Calculations on tetragonal HfZrH4 (hafnium zirconium hydride) [#123] with r2SCAN yield a mean nearest-neighbor separation of 2.045 angstrom.
Calculations on Nb4AlC3 MAX phase ([1-100] axis strained by +1.5%, remaining dimensions unchanged) with PBEsol yield a mean nearest-neighbor separation of 2.274 angstrom, a min. C–1NN distance of 2.153 angstrom and a largest C–ligand distance in the first coordination shell of 2.256 angstrom.
Calculations on hexagonal WN (tungsten nitride) [#186] (in the unit cell of NbN) with r2SCAN yield a mean nearest-neighbor separation of 1.976 angstrom and a mean distance between the tungsten site and the 4 closest atoms of 2.071 angstrom.
Calculations on Mg6LuSc [P-6m2] (+3.6% shear strain between [11-20] and [0001]) with PBEsol yield a mean nearest-neighbor separation of 3.099 angstrom, a min. Mg–1NN distance of 3.087 angstrom and a largest Mg–ligand distance in the first coordination shell of 3.261 angstrom.
With PBE, we obtain for AuSbO2 [R-3m] (on the lattice of AuAlO2) a mean nearest-neighbor separation of 2.263 angstrom and a mean distance between the antimony site and the 6 closest atoms of 2.231 angstrom.
Calculations on rhombohedral InGaZnO4 (indium gallium zinc oxide) [#160] ([11-20] axis strained by -1.5%, remaining dimensions unchanged) with PBEsol yield a mean nearest-neighbor separation of 1.975 angstrom, a min. Zn–1NN distance of 1.961 angstrom and a largest Zn–ligand distance in the first coordination shell of 1.985 angstrom.
With PBEsol, we obtain for TiNbW2Co8 [P3m1] (+2.25% biaxial strain in the (11-20) plane, other dimensions held) a mean nearest-neighbor separation of 2.450 angstrom, a min. Ti–1NN distance of 2.716 angstrom and a largest Ti–ligand distance in the first coordination shell of 2.933 angstrom.
Calculations on cubic TiSiO4 [#216] (+3.6% shear, axes [110] and [001]) with PBE yield a mean nearest-neighbor separation of 1.659 angstrom, a min. Si–1NN distance of 1.631 angstrom and a largest Si–ligand distance in the first coordination shell of 1.634 angstrom.
Calculations on orthorhombic Fe-Co-Pd-Ni compound Fe2Co3PdNi2 [#25] (+1.2% shear, axes [001] and [010]) with PBE yield a mean nearest-neighbor separation of 2.496 angstrom, a min. Co–1NN distance of 2.471 angstrom and a largest Co–ligand distance in the first coordination shell of 2.629 angstrom.
With PBEsol, we obtain for monoclinic ZrTi3Si3Ge [#6] ((010) biaxial strain, ε∥ = +1.5%, ε⊥ = 0) a mean nearest-neighbor separation of 2.545 angstrom, a min. Si–1NN distance of 2.420 angstrom and a largest Si–ligand distance in the first coordination shell of 2.897 angstrom.
With PBEsol, we obtain for tetragonal Cd2MgS3 (cadmium magnesium sulfide) [#119] (in the unit cell of Cd2MgSe3) a mean nearest-neighbor separation of 2.604 angstrom and a mean distance between the sulfur site and the 4 closest atoms of 2.615 angstrom.
With PBE, we obtain for triclinic Mg4Ge2SnSiN8 [#1] (+1.5% shear, axes [001] and [100]) a mean nearest-neighbor separation of 1.904 angstrom, a min. N–1NN distance of 1.771 angstrom and a largest N–ligand distance in the first coordination shell of 2.174 angstrom.